Within LDA (CP2K, unrelaxed, minimal basis), a Σ19(331) grain boundary in Rh with F for its roomy atom and F for its tight atom is found to have a specific grain boundary resistance of 0.8136 fΩ m².
Within r2SCAN (CP2K, on a learned potential's structure), the (10-12) grain boundary of ruthenium is found to have a specific grain boundary resistance of 0.5493 fΩ m².
a Σ13(510) boundary in tungsten decorated with silicon at interstitial void 1 was studied in r2SCAN (our DFT code, on a learned potential's structure), where its specific grain boundary resistance equals 1.193 fΩ m².
the Cu Σ27(115) grain boundary was studied in LDA (SIESTA, unrelaxed, minimal basis), where its specific grain boundary resistance equals 0.07276 fΩ m².
Within r2SCAN (our DFT code, on a learned potential's structure), the S-doped Ru (10-13) GB (substitutional, tight site) is found to have a specific grain boundary resistance of 0.5332 fΩ m².
Within LDA (CP2K, unrelaxed, minimal basis), a Σ3 twist (110) grain boundary in Cu, second form, with S for its roomy atom is found to have a specific grain boundary resistance of 0.6163 fΩ m².
form 2 of the Σ13(320) CSL boundary in Mo containing two substitutional S impurities (one on the spacious site, one on the crowded site) was studied in r2SCAN (our DFT code, on a learned potential's structure), where its specific grain boundary resistance equals 1.317 fΩ m².
a Σ = 3 (112) boundary in tungsten with S_W at the site of large free volume was studied in LDA (CP2K, on a learned potential's structure), where its specific grain boundary resistance equals 2.128 fΩ m².
Within LDA (CP2K, on a learned potential's structure), the Σ9(221) Rh GB interstitially co-doped with Cl (position 1) and Si (position 2) is found to have a specific grain boundary resistance of 0.7907 fΩ m².
Within LDA (SIESTA, unrelaxed, basis: double-ζ polarised, transmission mesh ang: 130), the O-doped Mo Σ3(110) twist GB (interstitial site 1) is found to have a specific grain boundary resistance of 1.137 fΩ m².
the Rh Σ17(223) grain boundary was studied in r2SCAN (our DFT code, on a learned potential's structure), where its specific grain boundary resistance equals 0.4112 fΩ m².
a Σ11(113) grain boundary in Rh with B in hole 1 was studied in LDA (SIESTA, unrelaxed, minimal basis), where its specific grain boundary resistance equals 0.2634 fΩ m².
the Σ11(113) Cu GB co-doped with C at the large-volume substitutional site and O at interstitial position 1 was studied in LDA (SIESTA, on a learned potential's structure, single-ζ), where its specific grain boundary resistance equals 1.059 fΩ m².
a Σ13 coincidence site lattice boundary on the (134) plane in iridium was studied in r2SCAN (our DFT code, on a learned potential's structure), where its specific grain boundary resistance equals 0.6293 fΩ m².
Within LDA (SIESTA, on a learned potential's structure, basis: double-ζ polarised, mesh ang: 56, transmission mesh ang: 130), a Σ3(111) CSL boundary in Ir hosting oxygen in interstitial void no. 2 is found to have a specific grain boundary resistance of 0.6189 fΩ m².
a Σ5(310) grain boundary in W with Cl in hole 1 was studied in r2SCAN (our DFT code, on a learned potential's structure), where its specific grain boundary resistance equals 1.873 fΩ m².
the Ru(10-14) GB with C_i at site 1 was studied in LDA (CP2K, unrelaxed, minimal basis), where its specific grain boundary resistance equals 0.5057 fΩ m².
a Σ9(221) grain boundary in Cu with C at interstitial sites 1 and 3, substitutional C at the loose site and substitutional S at the tight site was studied in r2SCAN (CP2K, on a learned potential's structure, mesh ang: 28, transmission mesh ang: 130), where its specific grain boundary resistance equals 2.095 fΩ m².
Within LDA (CP2K, on a learned potential's structure), the W Σ5(310) GB with B inserted into cavity 1 is found to have a specific grain boundary resistance of 2.022 fΩ m².
the Ru(11-21) GB with O_i at site 3 was studied in r2SCAN (our DFT code, on a learned potential's structure), where its specific grain boundary resistance equals 0.7049 fΩ m².
the Ir Σ19(331) GB with interstitial Si at site 1 was studied in LDA (CP2K, unrelaxed, minimal basis), where its specific grain boundary resistance equals 0.496 fΩ m².
Within LDA (SIESTA, unrelaxed, basis: double-ζ polarised, mesh ang: 28, transmission mesh ang: 130), the Cu Σ5(210) GB with C inserted into cavity 2 is found to have a specific grain boundary resistance of 0.7958 fΩ m².
Within LDA (CP2K, unrelaxed, basis: double-ζ polarised), the Mo Σ5(310) GB with C inserted into cavity 1 is found to have a specific grain boundary resistance of 1.208 fΩ m².
Within r2SCAN (CP2K, on a learned potential's structure), a Σ3(112) grain boundary in Mo with C at interstitial site 1 and substitutional S at the tight site, in a 2-fold supercell is found to have a specific grain boundary resistance of 1.170 fΩ m².